At the DFT (r2SCAN) level, Y2Ni5Ge3 (Cmc21) shows a mean Y Bader volume of 15.0 Å³, a mean Ni Bader volume of 13.9 Å³ and a mean Ge Bader volume of 17.7 Å³.